First-principles data

According to SevenNet-l3i5 (machine-learned potential), a La_Ba center in cubic Ba2NbIrO6 [Fm-3m] (1 out of 6) has a substitution energy of -0.82 eV.
According to DFT (PBEsol), a Co_Zn center in chalcopyrite-type zinc germanium phosphide (1 out of 8) (remark: doubtful) has a substitution energy of 0.70 eV.
According to DFT (LDA), a Ga_Te center in orthorhombic SnTeS4 [Pmn2_1] (1 out of 4) (remark: doubtful: it includes the strain energy of another functional's geometry) has a substitution energy of -1.24 eV.
At the hybrid DFT (HSE06) level, a Hg_Ga center (12-fold site) in monoclinic Ca3Zn2Ga9 [C2/m] (1 out of 18) (remark: doubtful: it includes the strain energy of another functional's geometry) shows a substitution energy of -0.05 eV.
According to SevenNet-l3i5 (machine-learned potential), Ge substituting for Sb (5-fold site) in a sheet of InSb2S4F (1 in 8) has a substitution energy of 0.20 eV.
At the DFT (LDA) level, a Cd_In center in rhombohedral Sc3InGaN5 [R3m] (1 out of 4) (remark: doubtful: it includes the strain energy of another functional's geometry) shows a substitution energy of 1.71 eV.
According to PBEsol+D3(BJ), a Pb_Ag center in tetragonal Ca2AgAl7 [P4mm] (1 out of 4) (remark: doubtful: it includes the strain energy of another functional's geometry) has a substitution energy of 1.10 eV.
At the DFT (r2SCAN) level, a Br_O center in cubic rhenium trioxide (1 out of 24) (remark: doubtful) shows a substitution energy of 3.92 eV.
According to r2SCAN+rVV10, a S_O center (site 1 of 14) in triclinic La2Si2O7 (lanthanum disilicate) [P1] (1 out of 28) (remark: doubtful: it includes the strain energy of another functional's geometry) has a substitution energy of 3.41 eV.
According to DFT (PBEsol), an In_Au center (14-fold site) in rhombohedral Ca3Au4Sn [R-3m] (1 out of 16) has a substitution energy of 0.62 eV.
According to WC, a Te_Se center (next to 2 Cd and 2 Zn) in orthorhombic CdZn3Se4 [Amm2] (1 out of 16) (remark: doubtful: it includes the strain energy of another functional's geometry) has a substitution energy of 0.76 eV.
At the DFT (PBEsol) level, Mg substituting for Ca in CaYS2 [R-3m] (1 in 7) shows a substitution energy of 1.94 eV.